F_O in a-InGaZnO₄ (cooling rate 3 K/ps), mean over sites by HSE (remark: a learned potential made the glass; not checked against measurements; some sites trap no further electrons; some of its traps are shallow in r2SCAN, and may ionise in a larger cell) => transition level below conduction band (+1/-1) -0.72 eV